First-principles data

Formula  Symmetry  System  Theory  Remark  Result
Mg9InAl2  P4/mmm  -  DFT-PBEsol  -  lowest optical phonon at the zone centre (negative if imaginary) 67.48 cm⁻¹
Ti2Ge2O7  C2/m  -  MACE-MPA-0 (machine-learned potential)  doubtful: it relaxed to a cell whose proportions differ from the given one's by over 8%  lowest optical phonon at the zone centre (negative if imaginary) -80.47 cm⁻¹
MnCu4In  F-43m  +3% uniaxial strain along [110]  WC  -  net moment 0.68 μB per atom
TiNbMoSi₆ (titanium niobium molybdenum silicide)  P2  -  DFT (r2SCAN)  -  density of states within about 0.2 eV of the Fermi level 0.307 states/eV per atom
Au₄SnSiS₆  Cm  -  GW (G₀W₀@r2SCAN)  -  theoretical smallest direct gap 2.218 eV
intermetallic ZrAuZn₂  P4/mmm  -  PET-OMAD-S (machine-learned potential)  -  volume 16.8 Å³ per atom
Li₂HgSiS₃Se  Cm  -  SevenNet-0 (machine-learned potential)  -  bulk modulus 31 GPa
C₂HgN₂  I4̄2d  at 1.5 GPa  HSEsol  -  theoretical band gap 5.86 eV